Calculated properties

compound  space group  system  method  result
CoAlB  No. 47  -  r2SCAN meta-GGA  volume 10 Å³ per atom
Ti₃CdC₂  No. 164  -  r2SCAN meta-GGA  formation energy -0.8 eV per atom
SrCaSi  No. 62  (0 0 1) face  r2SCAN meta-GGA  surface energy 0.7 J/m²
CrCoRuSi  F-43m  j: 0.5, double counting: fixed, bands: r2scan, kelvin: 600  r2SCAN+DMFT at 600 K with J = 0.5 eV and a fixed double counting  magnetic ions' share of the states at the poorer edge of the gap by DMFT, taken as 0 if there is no gap or a wide band sets it 0.00 %